Computed values

Crystal; Symmetry; Theory; Rigidity modulus [GPa]; E [GPa]
YScTe2Se2; P21/c; r²SCAN; 22; 55